Simulation summary

With DFT-LDA, we obtain for Cu3SbTeS3 (space group Cm) (remark: doubtful: it includes the strain energy of another functional's geometry) a mixing energy relative to Cu₃SbS₄ and Cu₃SbTe₄ in the I4̄2m structure of 20.91 meV/atom.